Computed values

Crystal & Space group & Theory & Hole mass (in the ab plane) [m_e] & Hole mass (along c) [m_e] \\
\hline
MgGa2Br2Cl6 & P-3 & r²SCAN+rVV10 & 8.5 & 19 \\